Computed values

formula; space group; theory; superconducting critical temperature T_c (isotropic Migdal–Eliashberg, r2SCAN) [K]
Pr₂NI; No. 194; isotropic Eliashberg theory in r²SCAN; 0.0
ZrTaN; P4/nmm; isotropic Eliashberg theory in r²SCAN; 1.9